Computed values

Calculations on Ar in an interstitial position in orthorhombic MoO<sub>3</sub> with DD-RSH-CAM yield a d<sub>min</sub>(Ar–O), q = +2 of 2.39 angstrom and a d<sub>min</sub>(Ar–O), q = 0 of 2.56 angstrom.
With DFT-HSE06, we obtain for Ar in an interstitial position in ordered PbZr<sub>0.5</sub>Ti<sub>0.5</sub>O<sub>3</sub> [R3m, no. 160] (remark: this charge state isn't settled) a d<sub>min</sub>(Ar–O), q = 0 of 2.47 angstrom.